dissociation of adsorbed SiCl2I into adsorbed SiCl2 and an adsorbed I atom on Si-terminated PtSi(011) (axes b < a < c) was studied in RPBE//rev-vdW-DF2, where its transition-state energy relative to the adsorbed reactant equals 0.48 eV.